First-principles data

| Crystal | Symmetry | Theory | Remark | Mixing enthalpy with respect to Pc MgCdSe2 and Pc MgCdS2 [meV atom⁻¹] |
|---|---|---|---|---|
| ordered Mg0.5Cd0.5Se0.75S0.25 | P1, triclinic | r2SCAN+D4 | doubtful: it includes the strain energy of another functional's geometry | -5.492 |